Computed values

Formula; Symmetry; Case; Functional; Remark; Q (V_N mechanism, equilibrium, Nb-rich, from the most stable site) [eV]; Equilibrium activation energy Q for diffusion via N vacancies in the N-rich limit, measured from its lowest-energy site [eV]
hexagonal niobium mononitride; P-6m2, no. 187; solute Au atoms, rich limits from the elemental reference phases or the onset of spontaneous vacancy formation, neglecting secondary compound phases; optB86b-vdW on r2SCAN geometries; "the same calculation in r2SCAN missed its lab check; this route is in doubt"; 7.17; 15.18